Crystal & Space group & Case & Method & Remark & Result \\
\hline
α-cristobalite SiO₂(101) with a single-silanol density of 4.9 nm⁻² & - & band of the rock of CH3 bonded to Si (mixed with the antisymmetric Si-C stretch of CH3 bonded to Si; the 3rd highest in wavenumber of 3 such; 2 modes per cell) at the reacting site before the step O-SiMe3* + SiCl4 → O-SiCl3* + SiMe3Cl (earlier: SiMe3(NMe2) binds at O-H and loses NMe2 as HNMe2), cell covering 1.6 square nanometres & DFT-PBEsol & not checked against measurements; less sure, as it couples to atoms that were held & infrared intensity (per cell, field normal to the surface) 0.1 km/mol \\
amorphous TeO2 & - & reaction Te-O + NH3 → Te-NH2 + H-O of one molecule with one Te-O bond, at one 2.12 Å bond picked for a low product, with the attacked Te bonded to 4 O, and the leaving O to 2 Te at an angle of 141° to the bond & rev-vdW-DF2 on r2SCAN+rVV10 geometries & barely checked against measurements; a learned potential made the glass; probably about 0.2 eV too low, to judge by coupled cluster on molecules; the highest of 2 saddles & transition-state energy (relative to the free gas and the empty glass) 1.09 eV \\
amorphous multicomponent oxide with In, Ga and Zn cations in a mole ratio of 1:1:4 & - & O atom (neighbours Ga at 1.86 Å (which has 4 O), Ga at 1.87 Å (3 O), Zn at 2.00 Å (4 O); 3.33 Å from the defect) at an O vacancy holding one H (charge 0; as H on metal; the missing O was bonded to 1 Ga and 2 Zn; nearest metals Zn at 1.7 Å, Ga at 1.8 Å, Zn at 2.1 Å, Zn at 3.1 Å and Zn at 3.2 Å) & DFT-r2SCAN & not checked against measurements; a learned potential made the glass; it may ionize in a larger cell; this form is never the stable one in HSE06 & isotropic ¹⁷O hyperfine coupling -61.2 MHz; principal ¹⁷O hyperfine value (smallest in size) -48.9 MHz; principal ¹⁷O hyperfine value (middle in size) -49.2 MHz; principal ¹⁷O hyperfine value (largest in size) -85.5 MHz \\
elementary step Ir(CH₂CHCH₂)₃* → Ir(CH₂CHCH₂)₂(CH₂CHCH)* + H* on CO-covered Ir(211) with 7.7 preadsorbed CO per nm² & - & 1.82 nm² of surface per periodic cell & harmonic transition-state theory on RPBE//rev-vdW-DF2 & any barrier to entering the layer is left out; may be too fast, as any rise to the separated fragments isn't counted & log10 of the reaction probability per collision from the gas (300 °C, if the layer doesn't block it) -27.6 \\
amorphous multicomponent oxide with In, Ga and Zn cations in a mole ratio of 1:3:6 & - & Zn atom (bonded to 4 O; 3.39 Å from the defect) (the lower in coupling of 2 such) at an O vacancy holding one H (charge -1; as H on metal; the missing O was bonded to 1 Ga and 2 Zn; nearest metals Ga at 1.8 Å, Zn at 1.9 Å, Zn at 2.5 Å, Ga at 2.9 Å and Zn at 3.4 Å) & HSE06 on r2SCAN geometries & such values missed their lab check; a learned potential made the glass; it may ionize in a larger cell; metals trap two of the electrons, and in HSE06 such forms are almost never as stable as charge +1 & quadrupole coupling C_Q of ⁶⁷Zn 13.6 MHz \\
near-interfacial O_i defect in an a-La₂O₃/a-SiO₂ stack & - & site in a-La₂O₃ at 1.8 Å from interface no. 1, coordinated by 4 La in the +2 state and by 4 La in the -2 state & DFT-r2SCAN & one site in one model; includes a wider rearrangement of the stack; the defect moves or rebonds away from this site; not converged with the cell's size; the same calculation in HSE06 missed its lab check & effective correlation energy U (charge 0) 1.16 eV; effective correlation energy U (charge -1) -0.83 eV \\
4H-SiC & P63mc & Be on Si's site next to Sc on Si's site, 4H polytype, charge 0, spin 1/2, on the quasi-cubic site of Si and the quasi-cubic site of Si, about C1 symmetry, nucleus: Be with 4 C at 1.76 to 1.91 Å, part of the defect, 1.91 Å from the atom with the most spin & PBEsol on HSE06 geometries & - & isotropic ⁹Be hyperfine coupling a -0.70 MHz; axial ⁹Be hyperfine coupling b (A∥ = a + 2b) -1.44 MHz; net spin on the atom (in its Voronoi cell) 0.100 electrons \\
reaction MoH2(cyclo[CCHCHCHCH])(Cp)* → MoH2(Cp)* + cyclo[CCHCHCHCH]* on Mo/N-terminated β-Mo2N(001) & - & - & harmonic transition-state theory on r2SCAN+rVV10//rev-vdW-DF2 & the same calculation in rev-vdW-DF2 missed its lab check on barriers; an adsorbate's ring lies on the surface, and has nearly left its metal & log10 of the forward rate constant in s⁻¹ (200 °C) 11.2; log10 of the forward rate constant in s⁻¹ (300 °C) 11.6; log10 of the forward rate constant in s⁻¹ (400 °C) 12.0 \\
the aqueous equilibrium [Au(C3H4N2)(H2O)3]³⁺ + C3H4N2 ⇌ [Au(C3H4N2)2(H2O)2]³⁺ + H2O & - & ligand, in any protonation state: imidazole & PBE0-D3(BJ)/SMD//B3LYP-D4 with no outer waters & the same calculation in ωB97M-V/SMD missed its lab check; the method's mean absolute error on like measurements is 10.0 log units & log10 of the binding constant at 25 °C 20.9 \\
monoclinic Ga₂O₃ & - & Fe–Ge defect pair (FeGa–GeGa), charge +1, spin 5/2, on the Ga site with 4 O at a mean 1.84 Å and the Ga site with 6 O at a mean 2.00 Å, about C1 symmetry, nucleus: Fe with 6 O at 1.93 to 2.22 Å, part of the defect and with the most spin & r2SCAN on HSE06 geometries & - & net spin on the atom (in its Voronoi cell) 4.195 electrons \\
monoclinic HfO2 & P21/c & vacancy of O next to a vacancy of O, on the O site with 4 Hf neighbours at a mean 2.20 Å and the O site with 4 Hf neighbours at a mean 2.20 Å, net spin 0 μB at charge -2 and 1 μB at charge -3 & r2SCAN + one-dimensional multiphonon theory with HSE06 coupling & the spin is unsure; one charge would lose its carrier to a band; such values missed their lab check badly, and real capture can be far faster & direct multiphonon capture cross-section at 300 K (electron capture at charge -2) 3.9e-22 cm² \\
amorphous oxide of In and Ga in the atomic ratio 2:1 & - & Ga atom (with a share of the trapped electrons; neighbours O at 1.86, 1.91 and 1.98 Å; nearest metal In at 2.62 Å; 2.75 Å from the defect) at an O vacancy holding one H (charge -1; as H on metal; the missing O was bonded to 2 In and 1 Ga; nearest metals In at 1.9 Å, In at 2.0 Å, Ga at 2.8 Å, In at 3.4 Å and In at 3.4 Å) & DFT-r2SCAN & a learned potential made the glass; it may ionize in a larger cell; metals trap two of the electrons, and in HSE06 such forms are almost never as stable as charge +1; includes a lasting rearrangement of the glass & gain of s electrons in the atom's sphere (relative to the same atom without the defect) 0.16 \\
surface reaction Rh(hfac)(CO)(ads) → Rh(CO)(ads) + hfac(ads) on Rh(100) & - & hfac: hexafluoroacetylacetonate & rev-vdW-DF2 & this method puts whole depositions too far uphill & reaction energy (each species adsorbed separately) 0.32 eV \\
A-La₂O₃ & - & Y replacing La (YLa), charge +1, spin 1/2, about C1 symmetry, nucleus: La with 7 O at 2.30 to 2.85 Å, 2.85 Å from the atom with the most spin & DD-PBE0 on HSE06 geometries & the isotropic part lacks core polarization & isotropic ¹³⁹La hyperfine coupling a -22.8 MHz; axial ¹³⁹La hyperfine coupling b (A∥ = a + 2b) 8.80 MHz \\
MoPt2-type WPt₂ & - & - & RPBE + Boltzmann transport & the same calculation in r2SCAN missed its lab check & electron mean free path at 295 K, as ρλ over the phonon-limited resistivity (along a) 5.32 nm; electron mean free path at 295 K, as ρλ over the phonon-limited resistivity (along b) 5.46 nm; electron mean free path at 295 K, as ρλ over the phonon-limited resistivity (along c) 5.02 nm; current-weighted electron mean free path at 295 K (along a) 7.00 nm; current-weighted electron mean free path at 295 K (along b) 5.81 nm; current-weighted electron mean free path at 295 K (along c) 5.73 nm \\
the gas-phase protolysis PtH(MeCp)(CH3)2 + H2 → PtH2(MeCp)(CH3) + CH4 & - & - & ωB97M-V//ωB97X-D3(BJ) & this method missed its lab check on transition metals' reaction enthalpies & reaction enthalpy at 298 K -80.1 kJ/mol; Gibbs energy of reaction at 100 °C and 1 bar -85.5 kJ/mol; Gibbs energy of reaction at 200 °C and 1 bar -86.7 kJ/mol; Gibbs energy of reaction at 300 °C and 1 bar -87.5 kJ/mol; Gibbs energy of reaction at 400 °C and 1 bar -88.2 kJ/mol \\
pristine (111) facet of Ag & - & ordered monolayer of the alcohol C4H10O (R-OH → RO* + ½ H2, R = butyl), 5.56 molecules/nm², 2 per cell & rev-vdW-DF2 & - & number of gauche bonds in the tails 0 per cell; mean number of bonds to the surface 2.5 per molecule; mean bond length from the molecule's O to the surface's Ag 2.27 Å \\
gas-phase reaction MoO2Br2 + SiF(OSiH3)3 → MoO2BrF + SiBr(OSiH3)3 & - & second reactant: a molecular model of a fluoride; surface modeled: silica & ωB97X-D3(BJ) & - & reaction entropy at 298 K and 1 bar 11.9 J/(mol K) \\
Ru2Al3 & I4/mmm & Zr migration by the vacancy mechanism, on Al's site, paired with a vacancy of Al & DFT-r2SCAN & - & Bader charge of Zr (at the transition state) 1.35 e; magnetic moment of Zr (at the transition state) 0 μB; relaxation volume (at the transition state) 3.6 Å³; shortest Zr-Ru distance (at the transition state) 2.58 Å; shortest Zr-Al distance (at the transition state) 2.72 Å \\
interstitial hydrogen near the interface between Si₃N₄ and Si(111) & - & depth of 0.6 Å in amorphous Si₃N₄ from interface 1, 1 N neighbor(s) in charge state +1, 1 Si neighbor(s) in charge state -1 & DFT-HSE06 & one site in one model; one charge is only metastable; its rebonding leaves an atom further out short of a bond; its depth differs with its charge; this method missed its lab check & transition level above valence band of Si (+1/0) 3.44 eV; transition level below conduction band of Si (+1/0) -2.31 eV; transition level above valence band of amorphous Si3N4 (+1/0) 4.93 eV; transition level below conduction band of amorphous Si3N4 (+1/0) -0.48 eV \\
conversion of adsorbed MoO₂I₂ and adsorbed hydrogen into adsorbed MoO₂I and adsorbed HI on Mo(111) & - & - & optB88-vdW//rev-vdW-DF2 & this method puts whole depositions too far uphill; a bond is so stretched that an adsorbate may be little more than its pieces; a pose with a barely broken bond is lower & reaction energy (each species adsorbed separately) 2.32 eV \\
amorphous oxide of Ga and Zn in the atomic ratio 5:1 & - & O atom (neighbours Ga at 1.80 Å (which has 4 O), Ga at 1.82 Å (4 O), Zn at 1.97 Å (5 O)), defect-free quenched configuration #7, spectral broadening 1 eV, measured ZnO peak used as the energy calibration standard & r2SCAN with half a core hole & not checked against measurements; a learned potential made the glass & peak cross-section of the O K-edge absorption (1st of 3 peaks) 0.98 Mb; peak cross-section of the O K-edge absorption (2nd of 3 peaks) 1.07 Mb; peak cross-section of the O K-edge absorption (3rd of 3 peaks) 0.68 Mb \\
hexagonal InN & - & Zr replacing In (ZrIn), defects of charge +1 at 1 × 10²⁰ cm⁻³, no scattering by free electrons or holes & HSE06 (partly with r2SCAN force constants) + T-matrix and Boltzmann transport & the same calculation in r2SCAN missed its lab check on dopants that give free carriers; the defect's scattering is probably a little low & mean phonon-defect scattering rate from the force-constant change alone (0.5 THz) 0.0043 ns⁻¹; mean phonon-defect scattering rate from the force-constant change alone (1 THz) 0.065 ns⁻¹; mean phonon-defect scattering rate from the force-constant change alone (1.5 THz) 0.31 ns⁻¹; mean phonon-defect scattering rate from the force-constant change alone (2 THz) 0.91 ns⁻¹; mean phonon-defect scattering rate from the force-constant change alone (3 THz) 6.0 ns⁻¹; mean phonon-defect scattering rate from the force-constant change alone (4 THz) 17 ns⁻¹ \\
layered hexagonal (held flat) AlN with Mg on 8.33% of the cation sites and Zr on 8.33% of the cation sites & - & clamped to the wurtzite phase's (0001) plane at -3% biaxial strain, one quasi-random Al40Mg4Zr4N48 cell & DFT-r2SCAN & not checked against measurements & energy relative to the wurtzite film 555.2 meV per formula unit \\